Task: estimate the r2SCAN result for triclinic Mg3In6Sn2 (space group #1).
Answer: density of states at the Fermi energy 0.42 per eV per atom

Task: estimate the r2SCAN result for monoclinic Pt6Si5 (space group #11).
Answer: density of states at the Fermi energy 0.12 per eV per atom